Computed values

Q: What does r²SCAN give for the neutral F interstitial (F_i) in Cl6CsNi2Rb (space group P-6m2, hexagonal) (30-atom host supercell, chemical potentials taken from the elemental phases)?
A: The defect formation energy is -0.32 eV.

Task: estimate the HSE06 result for the (111) surface of dibarium silicide (Ba2Si) (space group Fm-3m, cubic) (9.3 Å thick film).
Answer: computed Eg (direct) 0.883 eV

Q: What does MACE-MPA-0+D3(BJ) (machine-learned potential) give for BiLuO8V2 (space group I-4, tetragonal)?
A: The K0 is 146 GPa.

Task: estimate the PBE+D3(BJ) result for Cl substituting for S (Cl_S) in MoS2Se2Ta (space group P-6m2, hexagonal) (site fraction 1/8).
Answer: density of states within about 0.4 eV of the Fermi energy 0.296 states/eV per atom

Task: estimate the rVV10 result for Br2PtSb2Zr (space group Pm, monoclinic).
Answer: computed energy gap 0.00 eV

Task: estimate the PBE result for Rb4MoS4 (space group P-43m).
Answer: atomic volume 34.3 Å^3/atom

Q: What does r²SCAN give for BaO6SrTiZr (space group F-43m, cubic)?
A: The CBM effective mass is 0.65 m₀.

Task: estimate the PBEsol result for HfN3TiZr(010) (space group Imm2, orthorhombic) (8.9 Å thick film).
Answer: surface formation energy 1.62 J/m²